{"formula": "GaSiPS", "sg": "P3m1", "xc": "r2SCAN and r2SCAN+rVV10", "remark": "signs depend on the cell's orientation", "bare electronic contribution to r33 [pm/V]": 1.40, "bare electronic contribution to r51 [pm/V]": -0.33, "bare electronic contribution to r22 [pm/V]": -0.47, "bare electronic contribution to r13 [pm/V]": -0.22}
{"formula": "Cu₃TaTe₃S", "sg": "R3m", "xc": "r2SCAN and r2SCAN+rVV10", "remark": "signs depend on the cell's orientation", "bare electronic contribution to r22 [pm/V]": -1.81, "bare electronic contribution to r33 [pm/V]": 0.66, "bare electronic contribution to r51 [pm/V]": -0.25, "bare electronic contribution to r13 [pm/V]": -0.23}
{"formula": "SiSe₂ (silicon diselenide)", "sg": "I4̄2d", "xc": "r2SCAN and r2SCAN+rVV10", "remark": "signs depend on the cell's orientation", "bare electronic contribution to r41 [pm/V]": -2.63, "bare electronic contribution to r63 [pm/V]": -2.67}
{"formula": "InPS₄", "sg": "I4̄", "xc": "r2SCAN", "remark": "signs depend on the cell's orientation", "bare electronic contribution to r41 [pm/V]": 2.98, "bare electronic contribution to r13 [pm/V]": 3.19, "bare electronic contribution to r63 [pm/V]": 3.14, "bare electronic contribution to r51 [pm/V]": 3.04}
{"formula": "CdGaPS", "sg": "R3m", "xc": "r2SCAN", "remark": "signs depend on the cell's orientation", "bare electronic contribution to r33 [pm/V]": -3.06, "bare electronic contribution to r22 [pm/V]": 1.86, "bare electronic contribution to r51 [pm/V]": 1.16, "bare electronic contribution to r13 [pm/V]": 1.14}
{"formula": "ordered InAs₀.₂₅P₀.₇₅", "sg": "Amm2", "xc": "r2SCAN and r2SCAN+rVV10", "remark": "signs depend on the cell's orientation", "bare electronic contribution to r42 [pm/V]": -3.66, "bare electronic contribution to r23 [pm/V]": -3.65, "bare electronic contribution to r51 [pm/V]": 3.62, "bare electronic contribution to r13 [pm/V]": 3.60, "bare electronic contribution to r33 [pm/V]": -0.09}
{"formula": "cation-ordered wurtzite Zn₃WN₄", "xc": "r2SCAN", "remark": "signs depend on the cell's orientation", "bare electronic contribution to r33 [pm/V]": 1.65, "bare electronic contribution to r51 [pm/V]": -1.09, "bare electronic contribution to r13 [pm/V]": -1.15, "bare electronic contribution to r23 [pm/V]": -1.21, "bare electronic contribution to r42 [pm/V]": -1.12}
{"formula": "ordered Ga₀.₅Al₀.₅PO₄", "sg": "C2", "xc": "r2SCAN", "remark": "signs depend on the cell's orientation", "bare electronic contribution to r61 [pm/V]": 0.29, "bare electronic contribution to r32 [pm/V]": -0.13, "bare electronic contribution to r63 [pm/V]": 0.19, "bare electronic contribution to r12 [pm/V]": 0.29, "bare electronic contribution to r41 [pm/V]": 0.19, "bare electronic contribution to r43 [pm/V]": -0.13}
{"formula": "Cu₃VTe₂S₂", "sg": "Cmm2", "xc": "r2SCAN", "remark": "signs depend on the cell's orientation", "bare electronic contribution to r33 [pm/V]": 1.70, "bare electronic contribution to r51 [pm/V]": -1.31, "bare electronic contribution to r42 [pm/V]": 0.12, "bare electronic contribution to r13 [pm/V]": -1.07, "bare electronic contribution to r23 [pm/V]": 0.12}
{"formula": "Ca₂MgSbAs", "sg": "Cmc2₁", "xc": "r2SCAN and r2SCAN+rVV10", "remark": "signs depend on the cell's orientation", "bare electronic contribution to r33 [pm/V]": -0.03, "bare electronic contribution to r42 [pm/V]": 0.60, "bare electronic contribution to r51 [pm/V]": -0.39, "bare electronic contribution to r23 [pm/V]": 0.59, "bare electronic contribution to r13 [pm/V]": -0.39}
{"formula": "ordered Mg₀.₇₅Zn₀.₂₅S", "sg": "P4̄3m", "xc": "r2SCAN", "remark": "signs depend on the cell's orientation", "bare electronic contribution to r41 [pm/V]": -0.55}
{"formula": "Mg₂VO₃(PO₄)", "sg": "Cm", "xc": "r2SCAN", "remark": "signs depend on the cell's orientation", "bare electronic contribution to r11 [pm/V]": -2.83, "bare electronic contribution to r13 [pm/V]": 1.06, "bare electronic contribution to r51 [pm/V]": 1.11, "bare electronic contribution to r31 [pm/V]": -0.20, "bare electronic contribution to r33 [pm/V]": 1.28, "bare electronic contribution to r21 [pm/V]": -0.11}
{"formula": "ordered Ga₀.₁₂₅Al₀.₈₇₅N", "sg": "Cm", "xc": "r2SCAN", "remark": "signs depend on the cell's orientation", "bare electronic contribution to r11 [pm/V]": -0.55, "bare electronic contribution to r21 [pm/V]": -0.04, "bare electronic contribution to r31 [pm/V]": -0.05, "bare electronic contribution to r53 [pm/V]": -0.05, "bare electronic contribution to r62 [pm/V]": -0.04, "bare electronic contribution to r23 [pm/V]": -0.08}
{"formula": "K2TiSi3O9", "sg": "R3", "xc": "r2SCAN", "remark": "signs depend on the cell's orientation", "bare electronic contribution to r11 [pm/V]": -0.79, "bare electronic contribution to r33 [pm/V]": 0.34, "bare electronic contribution to r41 [pm/V]": 0.00, "bare electronic contribution to r13 [pm/V]": -0.22, "bare electronic contribution to r51 [pm/V]": -0.23, "bare electronic contribution to r22 [pm/V]": -0.08}
{"formula": "AgMg₂AlS₄", "sg": "I4̄2m", "xc": "r2SCAN", "remark": "signs depend on the cell's orientation", "bare electronic contribution to r63 [pm/V]": 0.30, "bare electronic contribution to r41 [pm/V]": 0.32}
{"formula": "SrMg3(CO3)4", "sg": "R32", "xc": "r2SCAN", "remark": "signs depend on the cell's orientation", "bare electronic contribution to r11 [pm/V]": -0.71, "bare electronic contribution to r41 [pm/V]": 0.00}
{"formula": "SrS₂O₆ (strontium dithionate)", "sg": "R3", "xc": "r2SCAN and r2SCAN+rVV10", "remark": "signs depend on the cell's orientation", "bare electronic contribution to r22 [pm/V]": -0.76, "bare electronic contribution to r33 [pm/V]": -0.26, "bare electronic contribution to r13 [pm/V]": 0.01, "bare electronic contribution to r51 [pm/V]": 0.01, "bare electronic contribution to r41 [pm/V]": 0.00, "bare electronic contribution to r11 [pm/V]": -0.03}
{"formula": "Cu₂GaBS₄", "sg": "I4̄", "xc": "r2SCAN", "remark": "signs depend on the cell's orientation", "bare electronic contribution to r51 [pm/V]": 1.66, "bare electronic contribution to r13 [pm/V]": 1.65, "bare electronic contribution to r41 [pm/V]": 0.48, "bare electronic contribution to r63 [pm/V]": 0.48}
{"formula": "ordered Mg₀.₂₅Zn₀.₇₅S", "sg": "P4̄3m", "xc": "r2SCAN", "remark": "signs depend on the cell's orientation", "bare electronic contribution to r41 [pm/V]": -1.10}
{"formula": "Mo₃Se₂S₄", "sg": "P6̄m2", "xc": "r2SCAN and r2SCAN+rVV10", "remark": "signs depend on the cell's orientation", "bare electronic contribution to r22 [pm/V]": -0.13}
{"formula": "K₃B₆O₁₀Br", "sg": "R3m", "xc": "r2SCAN", "remark": "signs depend on the cell's orientation", "bare electronic contribution to r22 [pm/V]": -0.69, "bare electronic contribution to r51 [pm/V]": 0.01, "bare electronic contribution to r13 [pm/V]": 0.01, "bare electronic contribution to r33 [pm/V]": -0.34}
{"formula": "ordered Mg₀.₇₅Cd₀.₂₅Te", "sg": "P4̄3m", "xc": "r2SCAN and r2SCAN+rVV10", "remark": "signs depend on the cell's orientation", "bare electronic contribution to r41 [pm/V]": -2.40}
{"formula": "Na₃VO₄·3H₂O", "sg": "R3", "xc": "r2SCAN", "remark": "signs depend on the cell's orientation", "bare electronic contribution to r22 [pm/V]": -1.05, "bare electronic contribution to r33 [pm/V]": -0.86, "bare electronic contribution to r11 [pm/V]": -0.25, "bare electronic contribution to r51 [pm/V]": 0.55, "bare electronic contribution to r41 [pm/V]": 0.00, "bare electronic contribution to r13 [pm/V]": 0.57}
{"formula": "Zn4Te3Se", "sg": "P-43m", "xc": "r2SCAN and r2SCAN+rVV10", "remark": "signs depend on the cell's orientation", "bare electronic contribution to r41 [pm/V]": 3.09}
{"formula": "AsOF₃ (arsenic oxytrifluoride)", "sg": "P1", "xc": "r2SCAN and r2SCAN+rVV10", "remark": "signs depend on the cell's orientation", "bare electronic contribution to r11 [pm/V]": -1.75, "bare electronic contribution to r22 [pm/V]": 0.33, "bare electronic contribution to r51 [pm/V]": -0.19, "bare electronic contribution to r33 [pm/V]": -0.15, "bare electronic contribution to r31 [pm/V]": 0.38, "bare electronic contribution to r13 [pm/V]": -0.15}
{"formula": "InSnF₃", "sg": "Cm", "xc": "r2SCAN and r2SCAN+rVV10", "remark": "signs depend on the cell's orientation", "bare electronic contribution to r42 [pm/V]": 1.61, "bare electronic contribution to r62 [pm/V]": -2.21, "bare electronic contribution to r11 [pm/V]": 0.16, "bare electronic contribution to r23 [pm/V]": 1.56, "bare electronic contribution to r13 [pm/V]": 0.37, "bare electronic contribution to r31 [pm/V]": -1.18}
{"formula": "Na₄MgGe₂Se₆", "sg": "C2", "xc": "r2SCAN", "remark": "signs depend on the cell's orientation", "bare electronic contribution to r22 [pm/V]": -1.60, "bare electronic contribution to r32 [pm/V]": 0.45, "bare electronic contribution to r52 [pm/V]": -0.13, "bare electronic contribution to r61 [pm/V]": 0.24, "bare electronic contribution to r41 [pm/V]": -0.13, "bare electronic contribution to r43 [pm/V]": 0.40}
{"formula": "Al2SbAs", "sg": "I-42d", "xc": "r2SCAN and r2SCAN+rVV10", "remark": "signs depend on the cell's orientation", "bare electronic contribution to r41 [pm/V]": 1.83, "bare electronic contribution to r63 [pm/V]": 1.83}
{"formula": "ZnGeAsP", "sg": "Cc", "xc": "r2SCAN", "remark": "signs depend on the cell's orientation", "bare electronic contribution to r23 [pm/V]": -3.73, "bare electronic contribution to r13 [pm/V]": 3.74, "bare electronic contribution to r42 [pm/V]": -3.63, "bare electronic contribution to r51 [pm/V]": 3.61, "bare electronic contribution to r11 [pm/V]": -0.73, "bare electronic contribution to r21 [pm/V]": 0.12}
{"formula": "AgZn₂AlSe₄", "sg": "I4̄2m", "xc": "r2SCAN", "remark": "signs depend on the cell's orientation", "bare electronic contribution to r41 [pm/V]": 1.89, "bare electronic contribution to r63 [pm/V]": 1.86}
{"formula": "Ba₄SnTe₅", "sg": "I4", "xc": "r2SCAN and r2SCAN+rVV10", "remark": "signs depend on the cell's orientation", "bare electronic contribution to r33 [pm/V]": -3.99, "bare electronic contribution to r51 [pm/V]": -0.84, "bare electronic contribution to r13 [pm/V]": -0.80, "bare electronic contribution to r41 [pm/V]": 0.00}
{"formula": "ordered Zr₀.₅Ti₀.₅O₂", "sg": "P2₁2₁2", "xc": "r2SCAN", "remark": "signs depend on the cell's orientation", "bare electronic contribution to r52 [pm/V]": -0.32, "bare electronic contribution to r41 [pm/V]": -0.32, "bare electronic contribution to r63 [pm/V]": -0.29}